DFT results

ScPSe$_2$S$_2$ (P$\bar{1}$, #2) by r2SCAN+rVV10 -> electron mass (at 22° from a) 0.73 m_e, electron mass (at 21° from the normal to the ac plane) 0.99 m_e, electron mass (at 18° from the normal to the ab plane) 2.9 m_e